DFT results

r²SCAN gives He diffusing interstitially in Mo$_{3}$Al (space group Pm$\bar{3}$n) (at the highest saddle for diffusion in three dimensions, He next to 3 Mo and 1 Al) a vibrational energy ħω of He in the fixed host (lower of two modes across the path) of 72 meV and a vibrational energy ħω of He in the fixed host (higher of two modes across the path) of 83 meV.